DFT results

Q: What does BEEF-vdW give for tetragonal NiAu₂ (I4/mmm, #139)?
A: The min. optical phonon freq. at Γ (imag. as negative) is 80.27 1/cm.

Task: estimate the OFR2 result for orthorhombic HfVN₂ (Pmmn, #59) (remark: not the ground state; doubtful).
Answer: density of states N(E) averaged over approximately EF ± 0.2 eV 0.608 states/eV per atom

Task: estimate the DFT (r2SCAN) result for triclinic ordered AgTe₀.₂₅S₁.₇₅ (P1, #1) (+1.2% biaxial strain in the (001) plane) (remark: without LO-TO splitting).
Answer: maximum zone-center phonon frequency (no LO-TO splitting) 437 1/cm

Task: estimate the hybrid DFT (HSE06) result for monoclinic SrCaLa₂Pd₄As₄ (C2/m, #12).
Answer: average volume per atom 22.5 Å3/atom

Task: estimate the r2SCAN+rVV10 result for SnCdS2 (P4/mmm).
Answer: formation energy -0.60 eV/atom

Task: estimate the hybrid DFT (HSE06) result for La4Pt4Bi3Sb (Imm2).
Answer: computed VBM–CBM gap 0.00 eV

Task: estimate the DFT (r2SCAN) result for rhombohedral In₂Ga₂S₃Se (R3m, #160) (remark: doubtful: it includes the strain energy of another functional's geometry).
Answer: formation energy -0.71 eV/atom

Task: estimate the r2SCAN+rVV10 result for HgMn3S2Te2 (R3m) (on the lattice of HgZn3S2Te2).
Answer: density of states N(E) averaged over approximately EF ± 0.2 eV 0.234 states/eV per atom, spin polarization near the Fermi level -69.75 % and largest atomic spin magnetic moment 4.410 μ_B

Q: What does optB86b-vdW give for Ca5OSe4 (I-4m2) (remark: doubtful: it includes the strain energy of another functional's geometry)?
A: The formation energy is -2.04 eV/atom.

Task: estimate the DFT-PBEsol result for tetragonal Zr₃Te (P4/mmm, #123).
Answer: density of states N(E) averaged over approximately EF ± 0.2 eV 1.362 states/eV per atom, intraband plasma frequency ωp (isotropic average) 5.838 eV, bare in-plane plasma frequency ωp,ab 6.187 eV, Drude ħω_p (c-axis component) 5.071 eV, product of resistivity and electron mean free path, averaged over directions 7.731 10⁻¹⁶ Ω m² and basal-plane ρλ 7.339 10⁻¹⁶ Ω m²

Task: estimate the SOGGA result for monoclinic MoNi₂ (C2/c, #15).
Answer: formation energy -0.05 eV/atom

Task: estimate the DFT-PBEsol result for tetragonal Ni₂ZrGe₂ (I4/mmm, #139).
Answer: compression modulus 165 GPa